Calculated properties

At the MS0 level, U2Cr3Si in P63/mmc (remark: doubtful: it includes the strain energy of another functional's geometry) shows an energy of formation of 0.2 eV per atom.

According to HSEsol, In2CaGe in Fm-3m (on the lattice of Li2CaGe) has a density of states within about 0.2 eV of the Fermi level of 0.352 states/eV per atom, a mean Fermi velocity of 10.66 10⁵ m/s, an elastic constant C11 of 115.1 GPa, an elastic constant C12 of 189.5 GPa and an elastic constant C44 of 60.94 GPa.